First-principles data

r2SCAN meta-GGA gives the (2 0 3̄) surface of Th₄Ge₃N₂ (space group #12) an E_vac − E_F of 3.59 eV.
r2SCAN meta-GGA predicts that a neutral gallium vacancy in SrGa₂As₂ (strontium gallium arsenide) (space group #10) (Ga-rich regime) has a formation energy E_f of 2.08 eV.
r2SCAN+rVV10 predicts that AgFeMo2O8 (space group P2/c) has an average volume per atom of 11.7 Å3/atom.
r2SCAN meta-GGA gives Hf3SnO8 (space group P1) a self-trapping energy of the hole polaron of 0.62 eV and a self-trapped hole level depth of 1.73 eV.
the study of adsorption in HSE06+D4 (starting from r2SCAN's structures) predicts that the (1 2 1) surface of Nb₂CuSi₂ (niobium copper silicide) (space group #71) has an O adsorption energy (HSE06+D4) of -1.02 eV.
r2SCAN meta-GGA gives Ni₂ZnSn intermetallic (space group #225) a net magnetization of 0.00 Bohr magnetons per atom.
r2SCAN meta-GGA gives the (100) surface of HfTi5C4 (space group C2/m) a ΔE_ads of undissociated H₂O at the r²SCAN level of -0.74 eV.
r2SCAN meta-GGA gives the (1 0 2) surface of LiLaO₂ (lithium lanthanum oxide) (space group #14) an ionization potential of 4.37 eV.
r2SCAN meta-GGA gives the (0 1 0) surface of Ca₃Ga₂N₄ (calcium gallium nitride) (space group #15) a surface energy γ of 1.14 J/m^2.
r2SCAN meta-GGA predicts that Ga₇OsTa₈F₄₈ (gallium osmium tantalum fluoride) (space group #1) has a modulus of rigidity (G) of 4 GPa and a Young's modulus of 11 GPa.
r2SCAN+rVV10 gives the (0 0 1) surface of Lu₂GeTe (space group #141) a surface energy γ of 0.89 J/m^2.
r2SCAN meta-GGA predicts that Ho₃GaSe₂ (holmium gallium selenide) (space group #71) has a modulus of rigidity (G) of 49 GPa and a Young's modulus of 120 GPa.